Rh solute at the Σ13 (510)/[001] symmetrical tilt grain boundary of bcc Mo, one solute atom per 0.76 nm² by RPBE (remark: only its sign in r2SCAN was checked against measurements) → Rice-Wang change in the work of separation per solute atom (negative if embrittling) (solute left where the cleavage finds it) -0.70 eV
C at the Σ3 (112)[1-10] symmetric tilt grain boundary in bcc Ta, one solute atom per 0.80 nm² by r²SCAN (remark: only its sign was checked against measurements; the host has moments that may be an artifact) → Rice-Wang change in the work of separation per solute atom (negative if embrittling) (solute at its most stable site on either fracture surface) 0.34 eV, change in the work of separation per area (solute at its most stable site on either fracture surface) 0.07 J/m²
Cl on the Si site at the coincidence interface between the (110) face of tetragonal MoSi2 and two graphene layers, one solute atom per 0.71 nm², matched at 4:13 surface cells, rotated by 13.9°, graphene strained by 2.1% and 1.8% by r2SCAN+rVV10 (remark: the same calculation in r2SCAN missed its lab check; an idealized interface, with no sites tried inside the graphene) → Rice-Wang change in the work of separation per solute atom (negative if embrittling) (solute on the MoSi2 fracture surface) -1.09 eV, change in the work of separation per area (solute on the MoSi2 fracture surface) -0.25 J/m²
In solute at the (11-24)[1-100] symmetrical tilt grain boundary in hcp Ru, one solute atom per 0.65 nm² by RPBE (remark: only its sign in r2SCAN was checked against measurements) → Rice-Wang change in the work of separation per solute atom (negative if embrittling) (solute at its most stable site on either fracture surface) -1.77 eV
Mg substituting for Ru at the Σ3 (111)[1-10] symmetric tilt grain boundary in RuAl with the CsCl structure, one solute atom per 0.62 nm² by RPBE (remark: not checked against measurements; the fracture surfaces are metastable) → Rice-Wang change in the work of separation per solute atom (negative if embrittling) (solute at its most stable site on either fracture surface) -2.35 eV
W on the Cu site at the (112)[1-10] symmetric tilt grain boundary in θ-CuAl2, one solute atom per 0.83 nm² by RPBE (remark: not checked against measurements; the fracture surfaces are metastable) → Rice-Wang change in the work of separation per solute atom (negative if embrittling) (solute at its most stable site on either fracture surface) -0.02 eV
Ru substituting for Al at the Σ5 (210)[001] symmetric tilt grain boundary in NiAl with the CsCl structure, one solute atom per 0.73 nm² by GGA-PBEsol (remark: not checked against measurements) → Rice-Wang change in the work of separation per solute atom (negative if embrittling) (solute at its most stable site on either fracture surface) 0.77 eV
B segregant at the Ti-terminated Cu(111)/TiN(111) coincidence interface, one solute atom per 0.66 nm², matched at 4:3 surface cells, rotated by 30°, TiN strained by -2.4% and -2.4% by RPBE (remark: the same calculation in r2SCAN missed its lab check; an idealized interface, with no sites tried inside the TiN; the conductor would break within itself first) → Rice-Wang change in the work of separation per solute atom (negative if embrittling) (solute on the TiN fracture surface) 0.48 eV
rhodium at the coincidence-lattice interface between the (111) face of Cu and the (0001) face of Ru, one solute atom per 0.72 nm², matched at 13:12 surface cells, rotated by 16.1°, Ru strained by -2.7% and -2.7% by r²SCAN (remark: this method missed its lab check; an idealized interface, with no sites tried inside the Ru; the conductor would break within itself first) → Rice-Wang change in the work of separation per solute atom (negative if embrittling) (solute on the Ru fracture surface) 1.00 eV, change in the work of separation per area (solute on the Ru fracture surface) 0.22 J/m²
tin at the coincidence boundary joining the (110) planes of molybdenum and body-centred cubic tantalum, one solute atom per 0.63 nm², matched at 9:8 surface cells, rotated by 19.5°, Ta strained by 1.1% and 1.1% by r²SCAN (remark: this method missed its lab check; an idealized interface, with no sites tried inside the Ta; an atom of the conductor has entered the other material) → Rice-Wang change in the work of separation per solute atom (negative if embrittling) (solute on the Mo fracture surface) -2.77 eV, change in the work of separation per area (solute on the Mo fracture surface) -0.70 J/m²
Co substituting for Rh at the Σ3 (112)[1-10] symmetric tilt grain boundary in RhAl with the CsCl structure, one solute atom per 0.87 nm² by RPBE (remark: not checked against measurements) → Rice-Wang change in the work of separation per solute atom (negative if embrittling) (solute left where the cleavage finds it) 0.25 eV
Al impurity at the Sigma 11 (113) symmetric tilt boundary about [1-10] in fcc Au, one solute atom per 0.71 nm² by r²SCAN (remark: only its sign was checked against measurements; a lower, rearranged form isn't counted) → Rice-Wang change in the work of separation per solute atom (negative if embrittling) (solute at its most stable site on either fracture surface) -0.14 eV, change in the work of separation per area (solute at its most stable site on either fracture surface) -0.03 J/m²
Si substituting for Al at the coincidence interface of Al-terminated θ-CuAl2(001) with Ti(0001), one solute atom per 1.08 nm², matched at 3:15 surface cells, rotated by 15°, Ti strained by 0.1% and -3.6% by GGA-PBEsol (remark: the same calculation in r2SCAN missed its lab check; an idealized interface, with no sites tried inside the Ti; the partner has distorted; may depend strongly on the coverage; the interface was relaxed in a higher electronic state; the fracture surfaces are metastable; the conductor would break within itself first) → Rice-Wang change in the work of separation per solute atom (negative if embrittling) (solute on the Ti fracture surface) 0.33 eV
Ni on the Ti site at the (131) twin boundary in C54 TiSi2, one solute atom per 0.73 nm², with a the shortest axis and c the longest by r²SCAN (remark: not checked against measurements) → Rice-Wang change in the work of separation per solute atom (negative if embrittling) (solute at its most stable site on either fracture surface) -1.34 eV, change in the work of separation per area (solute at its most stable site on either fracture surface) -0.29 J/m², free-surface segregation energy from a substitutional site in bulk TiSi2 (negative if bound) (solute at its most stable site on either fracture surface) -2.13 eV
C54 TiSi2(001)/Ru(0001) coincidence interface with W at a substitutional Si site, one solute atom per 0.79 nm², matched at 1:3 surface cells, rotated by 29.9°, Ru strained by 2% and 1.4%, with a the shortest axis and c the longest by r²SCAN (remark: this method missed its lab check; an idealized interface, with no sites tried inside the Ru; the conductor would break within itself first) → Rice-Wang change in the work of separation per solute atom (negative if embrittling) (solute on the Ru fracture surface) 0.88 eV, change in the work of separation per area (solute on the Ru fracture surface) 0.18 J/m²
Cr segregant at the Ti-terminated Ir(111)/TiN(111) coincidence interface, one solute atom per 1.02 nm², matched at 16:13 surface cells, rotated by 13.9°, TiN strained by 0.8% and 0.8% by GGA-PBEsol (remark: the same calculation in r2SCAN missed its lab check; an idealized interface, with no sites tried inside the TiN; the conductor would break within itself first) → Rice-Wang change in the work of separation per solute atom (negative if embrittling) (solute on the TiN fracture surface) 2.12 eV